DFT results

AcCsF₄ (P4/mmm, tetragonal), +1% uniaxial deformation along [001]; WC; calculated band-gap energy: 6.2 eV
ordered Mg₀.₅Zn₀.₅Te (P-4m2, tetragonal), +2.4% uniaxial deformation along [001]; DD-r2SCANH; calculated band-gap energy: 2.8 eV